Calculated properties

compound  case  theory  remark  minimum segregation energy over all sites, relative to the most stable bulk W site (negative if bound) [eV]
H at the Σ5 (310)[001] symmetric tilt grain boundary in bcc W  1.26 solute atoms/nm²  RPBE  the same calculation in r2SCAN missed its lab check  -1.00